Simulation summary

compound; symmetry; theory; remark; formation energy [eV atom⁻¹]
trigonal CdPbS₃Sn; P3m1, #156; PET-OMat-S (machine-learned potential); -; -0.48
monoclinic Ba₇CaPb₁₆; Pm, #6; PET-MAD-S 1.6 (machine-learned potential); -; -0.59
tetragonal Ag₄Lu; I4/m, #87; r²SCAN+SOC; doubtful: it includes the strain energy of another functional's geometry; -0.21
rhombohedral Ba₂Lu₄O₉Sr; R3, #146; MACE-MPA-0 (machine-learned potential); -; -3.44
AgPbAsS3; P21/c; TM; doubtful: it includes the strain energy of another functional's geometry; -0.29
monoclinic Au₃Sb₂Sn₂; C2/m, #12; r2SCAN; -; -0.08
rhombohedral InIr₄O₁₄Y₃; R3̄m, #166; SevenNet-l3i5 (machine-learned potential); -; -1.83
rhombohedral As₂CaGe₂; R3̄m, #166; HSE06; doubtful: it includes the strain energy of another functional's geometry; -0.44
rhombohedral CdK₂P₂Rb₂; R3m, #160; PET-OMat-S (machine-learned potential); -; -0.34
Mg2Sc2Co; I4/mmm; PET-OMat-S (machine-learned potential); -; -0.19
trigonal Sb₂ScY; P3̄m1, #164; r2SCAN; -; -1.23
monoclinic BiGdO₃; Cm, #8; MACE-MPA-0 (machine-learned potential); -; -2.47
monoclinic S₂SnZn; Cm, #8; rVV10; doubtful: it relaxed to a cell whose proportions differ from the given one's by over 8%; -0.58
tetragonal Sb₄V₅; I4/m, #87; optPBE-vdW; doubtful: it includes the strain energy of another functional's geometry; -0.09
Ta3Fe; Pm-3n; MACE-MPA-0 (machine-learned potential); -; 0.00
K2Sb2STeSe2; P1; HSE06; -; -0.72
monoclinic Mo₄W₅; C2/m, #12; PET-OMAD-S (machine-learned potential); -; 0.00
trigonal Al₅InSb₆; P31m, #157; HSE06; -; -0.27
tetragonal MoNi₂Pt; I4/mmm, #139; HSE06; doubtful: it includes the strain energy of another functional's geometry; -0.04
orthorhombic CdMgTe₅Zn₃; Imm2, #44; WC; doubtful: it includes the strain energy of another functional's geometry; -0.39
MgAgCl3; R-3; LDA; doubtful: it includes the strain energy of another functional's geometry; -1.42
tetragonal Ag₂Au₄Ca; I4/mmm, #139; PBEsol; -; -0.33
tetragonal Co₂DyGe₂; I4/mmm, #139; PBEsol; -; -0.67
cubic CrGaIrRu; F4̄3m, #216; PET-OMat-S (machine-learned potential); not the ground state; -0.26
orthorhombic Au₈HfIn₄Zr₇; Amm2, #38; PBEsol; -; -0.59
rhombohedral Co₂CuRu; R3m, #160; MS1; doubtful: it includes the strain energy of another functional's geometry; 0.11
rhombohedral BiIn₂O₆Sb; R3, #146; LDA; doubtful: it includes the strain energy of another functional's geometry; -1.70
orthorhombic Bi₄CdMg₃Na₂Rb₂; Fmm2, #42; r2SCAN; -; -0.51
CsI2Br; Pnma; TM; doubtful: it includes the strain energy of another functional's geometry; -1.19
Ir2ZnAl; Fm-3m; PBEsol; -; -0.58
TaRuO4; I41md; MACE-MPA-0 (machine-learned potential); -; -2.12
anti-K2NiF4-type Br₂K₄O; -; r2SCAN; -; -1.70